DFT (r2SCAN) gives In2Ga3Bi (C2/m) an unscreened intraband plasma energy of 4.48 eV, a smallest eigenvalue of the unscreened plasma frequency tensor of 3.31 eV, a lowest plasmon energy of 12.43 eV, a localized surface plasmon resonance quality factor −ε1/ε2 at 633 nm of 0.63, a solar-weighted absorptance of an optically thick sample of 26 % and a visible transmittance T_vis at a film thickness of 10 nm of 13 %.
DFT (r2SCAN) predicts that Nb3Ni2Si (Fd-3m) has an unscreened intraband plasma energy of 1.71 eV, a lowest plasmon energy of 20.09 eV, a solar-weighted absorptance of an optically thick sample of 38 %, a visible transmittance T_vis at a film thickness of 10 nm of 19 % and an absorptive part ε2 of the interband dielectric function averaged from 800 to 2500 nm of 63.
DFT (r2SCAN) predicts that orthorhombic Ti₃CN₂ (No. 71) has an unscreened intraband plasma energy of 6.30 eV, a smallest eigenvalue of the unscreened plasma frequency tensor of 5.50 eV, a lowest plasmon energy of 12.28 eV, a localized surface plasmon resonance quality factor −ε1/ε2 at 633 nm of 0.01, a solar-weighted absorptance of an optically thick sample of 41 % and a visible transmittance T_vis at a film thickness of 10 nm of 59 %.
DFT (r2SCAN) gives tetragonal Al₅MnSc (No. 123) an unscreened intraband plasma energy of 3.50 eV, a smallest eigenvalue of the unscreened plasma frequency tensor of 3.35 eV, a lowest plasmon energy of 16.01 eV, a localized surface plasmon resonance quality factor −ε1/ε2 at 633 nm of 0.06, a solar-weighted absorptance of an optically thick sample of 41 % and a visible transmittance T_vis at a film thickness of 10 nm of 22 %.
DFT (r2SCAN) gives La2In8Sn (P4/mmm) an unscreened intraband plasma energy of 4.40 eV, a smallest eigenvalue of the unscreened plasma frequency tensor of 4.33 eV, a lowest plasmon energy of 11.77 eV, a localized surface plasmon resonance quality factor −ε1/ε2 at 633 nm of 0.75, a solar-weighted absorptance of an optically thick sample of 27 % and a visible transmittance T_vis at a film thickness of 10 nm of 19 %.
DFT (r2SCAN) gives orthorhombic MgSrGe₂ (No. 62) an unscreened intraband plasma energy of 2.34 eV, a smallest eigenvalue of the unscreened plasma frequency tensor of 1.59 eV, a lowest plasmon energy of 13.22 eV, a solar-weighted absorptance of an optically thick sample of 54 %, a visible transmittance T_vis at a film thickness of 10 nm of 30 % and a hyperbolic spectral bandwidth Δ(ħω) of 0.00 eV.
r2SCAN+rVV10 predicts that trigonal LaBa₂S₃ (No. 164) has an unscreened intraband plasma energy of 2.83 eV, a smallest eigenvalue of the unscreened plasma frequency tensor of 1.54 eV, a lowest plasmon energy of 1.45 eV, an interband transition threshold of 0.39 eV, a width Δ(ħω) of the transparency band above the plasmon of 0.21 eV and a solar-weighted absorptance of an optically thick sample of 69 %.
r2SCAN+rVV10 gives rhombohedral Sn₂KP₂ (No. 166) an unscreened intraband plasma energy of 2.24 eV, a smallest eigenvalue of the unscreened plasma frequency tensor of 1.16 eV, a lowest plasmon energy of 0.63 eV, an interband transition threshold of 0.92 eV, a width Δ(ħω) of the transparency band above the plasmon of 0.29 eV and a solar-weighted absorptance of an optically thick sample of 64 %.
DFT (r2SCAN) predicts that ScTi2Pd8 (C2/m) has an unscreened intraband plasma energy of 2.78 eV, a smallest eigenvalue of the unscreened plasma frequency tensor of 2.39 eV, a lowest plasmon energy of 9.54 eV, a solar-weighted absorptance of an optically thick sample of 43 %, a visible transmittance T_vis at a film thickness of 10 nm of 18 % and a hyperbolic spectral bandwidth Δ(ħω) of 0.00 eV.
DFT (r2SCAN) predicts that rhombohedral Zn₂Ni₇La₃ (No. 166) has an unscreened intraband plasma energy of 3.14 eV, a smallest eigenvalue of the unscreened plasma frequency tensor of 2.44 eV, a lowest plasmon energy of 11.92 eV, a localized surface plasmon resonance quality factor −ε1/ε2 at 633 nm of 0.20, a solar-weighted absorptance of an optically thick sample of 39 % and a visible transmittance T_vis at a film thickness of 10 nm of 23 %.
DFT (r2SCAN) predicts that tetragonal In₄LaCa₃ (No. 123) has an unscreened intraband plasma energy of 4.57 eV, a smallest eigenvalue of the unscreened plasma frequency tensor of 3.99 eV, a lowest plasmon energy of 10.74 eV, a localized surface plasmon resonance quality factor −ε1/ε2 at 633 nm of 0.51, a solar-weighted absorptance of an optically thick sample of 36 % and a visible transmittance T_vis at a film thickness of 10 nm of 28 %.
r2SCAN+rVV10 predicts that B2 BiU has an unscreened intraband plasma energy of 2.01 eV, a lowest plasmon energy of 14.54 eV, a solar-weighted absorptance of an optically thick sample of 50 %, a visible transmittance T_vis at a film thickness of 10 nm of 21 % and an absorptive part ε2 of the interband dielectric function averaged from 800 to 2500 nm of 26.
DFT (r2SCAN) predicts that tetragonal Ir₅HfSc₄ (No. 123) has an unscreened intraband plasma energy of 5.09 eV, a smallest eigenvalue of the unscreened plasma frequency tensor of 3.32 eV, a lowest plasmon energy of 13.11 eV, a localized surface plasmon resonance quality factor −ε1/ε2 at 633 nm of 0.41, a solar-weighted absorptance of an optically thick sample of 39 % and a visible transmittance T_vis at a film thickness of 10 nm of 36 %.
DFT (r2SCAN) gives cubic Cr₄GaZnS₈ (No. 216) an unscreened intraband plasma energy of 2.30 eV, a lowest plasmon energy of 20.26 eV, a solar-weighted absorptance of an optically thick sample of 74 %, a visible transmittance T_vis at a film thickness of 10 nm of 58 % and an absorptive part ε2 of the interband dielectric function averaged from 800 to 2500 nm of 2.0.
DFT (r2SCAN) predicts that BaHfCuAs3 (Cmcm) has an unscreened intraband plasma energy of 2.03 eV, a smallest eigenvalue of the unscreened plasma frequency tensor of 0.84 eV, a lowest plasmon energy of 13.15 eV, a solar-weighted absorptance of an optically thick sample of 59 %, a visible transmittance T_vis at a film thickness of 10 nm of 43 % and a hyperbolic spectral bandwidth Δ(ħω) of 0.03 eV.
DFT (r2SCAN) predicts that monoclinic Y₅SrS₆ (No. 12) has an unscreened intraband plasma energy of 4.93 eV, a smallest eigenvalue of the unscreened plasma frequency tensor of 4.50 eV, a lowest plasmon energy of 2.75 eV, a width Δ(ħω) of the transparency band above the plasmon of 1.36 eV, a localized surface plasmon resonance quality factor −ε1/ε2 at 633 nm of 3.9 and a solar-weighted absorptance of an optically thick sample of 26 %.
DFT (r2SCAN) gives Th2TlH4 (I4/mcm) an unscreened intraband plasma energy of 3.33 eV, a smallest eigenvalue of the unscreened plasma frequency tensor of 2.95 eV, a lowest plasmon energy of 9.81 eV, a localized surface plasmon resonance quality factor −ε1/ε2 at 633 nm of 0.04, a solar-weighted absorptance of an optically thick sample of 47 % and a visible transmittance T_vis at a film thickness of 10 nm of 24 %.
DFT (r2SCAN) predicts that monoclinic AuSc₂Si₂ (No. 12) has an unscreened intraband plasma energy of 3.13 eV, a smallest eigenvalue of the unscreened plasma frequency tensor of 2.40 eV, a lowest plasmon energy of 15.41 eV, a solar-weighted absorptance of an optically thick sample of 48 %, a visible transmittance T_vis at a film thickness of 10 nm of 25 % and a hyperbolic spectral bandwidth Δ(ħω) of 0.00 eV.
DFT (r2SCAN) predicts that LaPdP (P63/mmc) has an unscreened intraband plasma energy of 1.73 eV, a smallest eigenvalue of the unscreened plasma frequency tensor of 0.94 eV, a lowest plasmon energy of 13.85 eV, a solar-weighted absorptance of an optically thick sample of 56 %, a visible transmittance T_vis at a film thickness of 10 nm of 28 % and a hyperbolic spectral bandwidth Δ(ħω) of 0.11 eV.
DFT (r2SCAN) gives rhombohedral AuRh₂NiSc₄ (No. 166) an unscreened intraband plasma energy of 6.06 eV, a lowest plasmon energy of 12.33 eV, a localized surface plasmon resonance quality factor −ε1/ε2 at 633 nm of 0.44, a solar-weighted absorptance of an optically thick sample of 39 %, a visible transmittance T_vis at a film thickness of 10 nm of 52 % and a hyperbolic spectral bandwidth Δ(ħω) of 0.00 eV.
DFT (r2SCAN) gives tetragonal Al₄AuY₅ (No. 123) an unscreened intraband plasma energy of 3.21 eV, a smallest eigenvalue of the unscreened plasma frequency tensor of 2.11 eV, a lowest plasmon energy of 13.21 eV, a localized surface plasmon resonance quality factor −ε1/ε2 at 633 nm of 0.10, a solar-weighted absorptance of an optically thick sample of 42 % and a visible transmittance T_vis at a film thickness of 10 nm of 20 %.
DFT (r2SCAN) predicts that orthorhombic AlPtCa (No. 62) has an unscreened intraband plasma energy of 4.18 eV, a smallest eigenvalue of the unscreened plasma frequency tensor of 3.01 eV, a localized surface plasmon resonance quality factor −ε1/ε2 at 633 nm of 0.50, a solar-weighted absorptance of an optically thick sample of 38 %, a visible transmittance T_vis at a film thickness of 10 nm of 35 % and an absorptive part ε2 of the interband dielectric function averaged from 800 to 2500 nm of 36.
DFT (r2SCAN) predicts that hexagonal Ti₆BP₂ (No. 189) has an unscreened intraband plasma energy of 2.29 eV, a smallest eigenvalue of the unscreened plasma frequency tensor of 1.41 eV, a lowest plasmon energy of 19.82 eV, a localized surface plasmon resonance quality factor −ε1/ε2 at 633 nm of 0.14, a solar-weighted absorptance of an optically thick sample of 44 % and a visible transmittance T_vis at a film thickness of 10 nm of 26 %.
DFT (r2SCAN) predicts that Y6Pd5Zn (Cmmm) has an unscreened intraband plasma energy of 4.98 eV, a smallest eigenvalue of the unscreened plasma frequency tensor of 4.80 eV, a lowest plasmon energy of 11.25 eV, a localized surface plasmon resonance quality factor −ε1/ε2 at 633 nm of 0.54, a solar-weighted absorptance of an optically thick sample of 39 % and a visible transmittance T_vis at a film thickness of 10 nm of 50 %.
DFT (r2SCAN) gives orthorhombic RhNbTa₆ (No. 38) an unscreened intraband plasma energy of 6.33 eV, a lowest plasmon energy of 22.36 eV, a localized surface plasmon resonance quality factor −ε1/ε2 at 633 nm of 0.28, a solar-weighted absorptance of an optically thick sample of 34 %, a visible transmittance T_vis at a film thickness of 10 nm of 18 % and a hyperbolic spectral bandwidth Δ(ħω) of 0.00 eV.
DFT (r2SCAN) predicts that SrPt3P (P4/nmm) has an unscreened intraband plasma energy of 3.66 eV, a smallest eigenvalue of the unscreened plasma frequency tensor of 3.46 eV, a solar-weighted absorptance of an optically thick sample of 45 %, a visible transmittance T_vis at a film thickness of 10 nm of 21 % and an absorptive part ε2 of the interband dielectric function averaged from 800 to 2500 nm of 27.
DFT (r2SCAN) gives orthorhombic SnZn₂Ba₂ (No. 65) an unscreened intraband plasma energy of 3.69 eV, a smallest eigenvalue of the unscreened plasma frequency tensor of 2.54 eV, a lowest plasmon energy of 9.98 eV, a localized surface plasmon resonance quality factor −ε1/ε2 at 633 nm of 0.14, a solar-weighted absorptance of an optically thick sample of 43 % and a visible transmittance T_vis at a film thickness of 10 nm of 36 %.
DFT (r2SCAN) predicts that BaCu2Ag (R-3m) has an unscreened intraband plasma energy of 4.36 eV, a smallest eigenvalue of the unscreened plasma frequency tensor of 2.73 eV, a lowest plasmon energy of 6.80 eV, a localized surface plasmon resonance quality factor −ε1/ε2 at 633 nm of 0.74, a solar-weighted absorptance of an optically thick sample of 39 % and a visible transmittance T_vis at a film thickness of 10 nm of 48 %.
DFT (r2SCAN) predicts that tetragonal PdRu₂Sc₃ (No. 123) has an unscreened intraband plasma energy of 4.80 eV, a smallest eigenvalue of the unscreened plasma frequency tensor of 4.65 eV, a localized surface plasmon resonance quality factor −ε1/ε2 at 633 nm of 0.11, a solar-weighted absorptance of an optically thick sample of 42 %, a visible transmittance T_vis at a film thickness of 10 nm of 35 % and an absorptive part ε2 of the interband dielectric function averaged from 800 to 2500 nm of 31.
r2SCAN+rVV10 gives tetragonal BiLa₂Sb₄ (No. 115) an unscreened intraband plasma energy of 3.16 eV, a smallest eigenvalue of the unscreened plasma frequency tensor of 1.23 eV, a lowest plasmon energy of 14.32 eV, a solar-weighted absorptance of an optically thick sample of 45 %, a visible transmittance T_vis at a film thickness of 10 nm of 30 % and a hyperbolic spectral bandwidth Δ(ħω) of 0.00 eV.
DFT (r2SCAN) gives YPdZn (Cmcm) an unscreened intraband plasma energy of 4.81 eV, a smallest eigenvalue of the unscreened plasma frequency tensor of 4.08 eV, a lowest plasmon energy of 11.43 eV, a localized surface plasmon resonance quality factor −ε1/ε2 at 633 nm of 0.73, a solar-weighted absorptance of an optically thick sample of 36 % and a visible transmittance T_vis at a film thickness of 10 nm of 38 %.
DFT (r2SCAN) predicts that monoclinic Pd₆Ba₂GeSb (No. 12) has an unscreened intraband plasma energy of 2.81 eV, a smallest eigenvalue of the unscreened plasma frequency tensor of 2.27 eV, a lowest plasmon energy of 10.27 eV, a solar-weighted absorptance of an optically thick sample of 49 %, a visible transmittance T_vis at a film thickness of 10 nm of 28 % and a hyperbolic spectral bandwidth Δ(ħω) of 0.00 eV.